DFT results

Compound & Space group & Case & Theory & Remark & Result & expt. \\
\hline
BN & F-43m & interstitial Ti & DD-RSH-CAM & - & nearest-neighbour Ti–N distance, charge state +4 1.74 angstrom; nearest-neighbour Ti–N distance, charge state +3 1.76 angstrom; nearest-neighbour Ti–N distance, charge state +2 1.64 angstrom; nearest-neighbour Ti–B distance, charge state +1 1.86 angstrom; nearest-neighbour Ti–B distance, charge state 0 1.88 angstrom; nearest-neighbour Ti–B distance, charge state -1 1.85 angstrom & - \\
reaction Ir(C2H4)2(Cp)* + O* → Ir(cyclo[CCHCHCHCH])(C2H4)2* + OH* on Ir(211) & - & - & rev-vdW-DF2 & - & r(C···H) of the scissile bond in the transition structure 1.35 angstrom; H-O bond length in the transition state (forming bond) 1.26 angstrom; rigid-slab imaginary frequency at the first-order saddle point, given as a positive number 1412 cm⁻¹; net charge on the adsorbate at the saddle point (Bader partitioning) -0.68 e; zero-point energy correction to the forward activation energy -0.13 eV & - \\
V2N & P-31m & - & PBEsol on rescaled r2SCAN geometries & - & formation energy per atom -1.12 eV per atom & formation enthalpy = -264.5 kJ/mol, or -0.9138 eV/atom (298 K) \\
gas-phase reaction GaCl2(OiPr) → GaHCl2 + Me2CO & - & - & transition-state theory on ωB97M-V//PBE0-D3(BJ) & not checked against measurements & common logarithm of the unimolecular rate coefficient in the high-pressure limit (s⁻¹), 200 °C -0.4; common logarithm of the unimolecular rate coefficient in the high-pressure limit (s⁻¹), 300 °C 1.9; common logarithm of the unimolecular rate coefficient in the high-pressure limit (s⁻¹), 400 °C 3.6 & - \\
EI fragmentation GeF2(OH)2 + e⁻ → [OH]⁺ + GeF2(OH) + 2e⁻ (gas phase) & - & - & CCSD(T)//ωB97X-D3(BJ) & not checked against measurements & reaction threshold energy from thermochemistry at 0 K 17.51 eV & - \\
reaction B2* → 2 B* on Ni-terminated δ-Ni2Si(100) (axes b < a < c) & - & - & harmonic transition-state theory on rev-vdW-DF2 & this method missed its lab check on barriers; the saddle has no imaginary mode on a rigid slab; the surface itself rearranges & log10 k_fwd (s⁻¹) at 200 °C 9.1; log10 k_fwd (s⁻¹) at 300 °C 9.8; log10 k_fwd (s⁻¹) at 400 °C 10.3 & - \\
wurtzite AlN co-doped with Ga (12.5% of cation sites) and Lu (12.5% of cation sites) & - & fully relaxed, single Al36Ga6Lu6N48 SQS & DFT (PBEsol) & the same calculation in r2SCAN+rVV10 missed its lab check & optical dielectric constant normal to the c-axis 5.09; out-of-plane optical dielectric constant (parallel to c) 5.29 & - \\
wurtzite AlN with In on 16.7% of the cation sites & - & (0001) film at +2% biaxial strain, one quasi-random Al40In8N48 cell & DFT (PBEsol) & not checked against measurements & a lattice parameter 3.242 angstrom; unit-cell dimension along the c axis 5.047 angstrom & - \\
one Ru atom on free-standing monolayer h-BN with a single B vacancy, at 4% biaxial tension & - & at its landing site & r2SCAN+rVV10 & this method missed its lab check & out-of-plane distance from the centre plane of the sheet 0.96 angstrom & - \\
β-Si3N4(0001) with mixed NH2 (6.0 per nm²) and NH (6.0 per nm²) termination & - & reaction Ru(chd)(CO)3 → Ru(chd)(CO)2* + CO (neutral ligand's displacement; chd = 1,3-cyclohexadiene), A = 1.50 nm² per surface cell & transition-state theory on ωB97M-V//r2SCAN+rVV10 & not checked against measurements; a lower path may exist & log10[k(100 °C)/s⁻¹], starting from the adsorbed state -7.4; log10[k(200 °C)/s⁻¹], starting from the adsorbed state -3.0; log10[k(300 °C)/s⁻¹], starting from the adsorbed state -0.1; log10[k(400 °C)/s⁻¹], starting from the adsorbed state 1.9 & - \\
the aqueous conversion of [Cu(CHO2)(H2O)2] (distorted T-shaped, singlet, ligand bound by 1 carboxyl O) to [Cu(CHO2)(H2O)] (linear, singlet, ligand bound by 1 carboxyl O) & - & balanced by liquid water; ligand, in any protonation state: formate & ωB97M-V/SMD//B3LYP-D4 with no outer waters & not checked against measurements & standard Gibbs free energy change at 25 °C -8.0 kJ/mol & - \\
InGaZnO$_{4}$ & P2/m & Tc substituting for Ga, with its cations ordered, net spin 1 μB at charge +3 and 2 μB at charge +2 & hybrid DFT (HSE06) & - & mass-weighted lattice relaxation ΔQ between the +3 and +2 charge states 2.16 amu^½ Å; largest shift in atomic position between the relaxed +3 and +2 charge states 0.08 angstrom & - \\